First-principles data

Within GAM, cubic PtV (space group Pm-3m) is found to have a D(E) averaged from about 0.2 eV below to about 0.2 eV above E_F of 1.487 states/eV per atom, a mean Fermi speed of 2.711 10⁵ m/s, a degree of spin polarisation around E_F of 49.48 % and a largest local spin magnetic moment μ_spin of 2.057 μB.
Within DFT (PBEsol), tetragonal Mn3Nb5 (space group P4/mmm) is found to have a D(E) averaged from about 0.2 eV below to about 0.2 eV above E_F of 0.539 states/eV per atom.
Within rVV10+SOC, cubic PbTi3O (space group Pm-3m) is found to have a magnetic moment of 0.40 μB per atom.
Mn5FeCo6 (space group Cmmm) was studied in DFT (PBEsol), where its magnetic moment equals 2.07 μB per atom.
XeBr2 (space group I4/mmm) was studied in rVV10 (remark: without LO-TO splitting), where its highest Γ-point phonon frequency equals 261 cm-1.
Within GFN1-xTB (tight binding), 2H-Si0.5Ge0.5 is found to have a G_VRH of 38.12 GPa, a Hill-averaged Young's modulus of 97.92 GPa, an elastic stiffness c11 of 133.2 GPa, an elastic stiffness c12 of 52.18 GPa, an elastic stiffness c13 of 39.79 GPa and an elastic stiffness c33 of 150.7 GPa.
tetragonal AuRhMn2Sb2 (space group P-4m2) was studied in mBEEF, where its magnetic moment equals 1.40 μB per atom.
Within PET-OMAD-S (machine-learned potential), trigonal AgMgCl3 (space group P-31m) is found to have a G_VRH of 6.08 GPa, a Hill-averaged Young's modulus of 16.71 GPa, a relative energy vs. the R-3 polymorph of -1.63 meV per atom and a Poisson's ratio ν_H in the Hill approximation of 0.376.
CrMnPt4Al2 (space group P4/mmm) was studied in r2SCAN meta-GGA (remark: not the ground state), where its D(E) averaged from about 0.2 eV below to about 0.2 eV above E_F equals 0.412 states/eV per atom, its degree of spin polarisation around E_F equals 44.53 %, its G_VRH equals 81.03 GPa, its Hill-averaged Young's modulus equals 213.4 GPa, its elastic stiffness c11 equals 261.1 GPa and its elastic stiffness c12 equals 155.6 GPa.
monoclinic In3Pt7 (space group C2/m) (under 2.5 GPa pressure) was studied in r2SCAN meta-GGA, where its theoretical energy band gap equals 0.00 eV.
hexagonal Al3BN4 (space group P-6m2) was studied in HSE06 hybrid DFT, where its theoretical direct band gap equals 3.485 eV.
Within HSE06 hybrid DFT, tetragonal ZnAgPtPd (space group I4/mmm) is found to have a D(E) averaged from about 0.2 eV below to about 0.2 eV above E_F of 0.215 states/eV per atom.